Calculated properties

Within PBEsol+DMFT, the neutral sulfur self-interstitial in PVS4 (#2) (cell size N_atoms = 36) is found to have a largest screened d-shell local moment in the paramagnetic phase of 1.404 μB and a maximum instantaneous local moment of a d shell of 2.162 μB.
Within r2SCAN, a (110) slab of TiTaMo3 (#42) (film thickness 10.4 Å) is found to have a surface energy per unit area of 2.94 J/m².
Copper replacing germanium in L12 Fe3Ge (site fraction 1/8) was studied in r2SCAN, where its lattice constant a equals 3.647 Å, its average distance from the dopant site to its 12 nearest neighbors equals 2.564 Å and its per-atom volume change ΔV/V_0 equals -1.527 %.
Within r2SCAN, a neutral S-on-P antisite in TlPS3 (Immm) (40-atom cell) is found to have a total magnetization of the cell of 1 μB and a largest local magnetic moment (spin contribution) of 0.186 μB.
Within HSE06, CsKC2 (#62) is found to have an average volume per atom of 27.6 A^3/atom.
A (001) slab of NaCl-type NpAs (film thickness 5.7 Å) was studied in optPBE-vdW, where its workfunction equals 4.19 eV.
Within r2SCAN+SOC, Li4AgCu (#38) (remark: doubtful: it includes the strain energy of another functional's geometry) is found to have a formation energy of -0.03 eV/atom.
Within HSE06, magnesium replacing scandium in ScIr3B2 (#191) (11.1% Mg-doped) (remark: doubtful: the cells may differ in a second way, such as a distortion that only some of them made, so their differences needn't come from the stated change) is found to have an average DOS within approximately ±0.4 eV of the Fermi level of 0.129 states/eV per atom.
Within r2SCAN, a neutral silver monovacancy (site 1 of 4) in Ag3Cu (#123) (cell size N_atoms = 32) is found to have an average outward movement of the atoms coordinating the defect site of -0.108 Å and a maximum atomic displacement in the host lattice of 0.162 Å.
Within r2SCAN+D4, a (11-20) slab of MgHg3SeTe3 (#160) (film thickness 11.3 Å) is found to have a valence band maximum below the vacuum level of 5.37 eV.
Within r2SCAN+SOC, a (100) slab of Fr2PtH2 (#139) (film thickness 6.6 Å) is found to have a workfunction of 2.36 eV.
Neutral antisite gallium on the indium sublattice in In2Ga3As3Sb2 (#119) (30-atom supercell, elemental reference states) was studied in PET-MAD-S 1.6 (machine-learned potential), where its defect formation enthalpy ΔH_f equals -0.05 eV.